Calculated properties

When gaseous C2F5Br (name: bromopentafluoroethane) is calculated with binary-encounter-Bethe (BEB) theory on G0W0 levels//ωB97X-D3(BJ) (remark: this method missed its lab check), the total electron ionization (EI) cross-section maximum is 12.1 Å².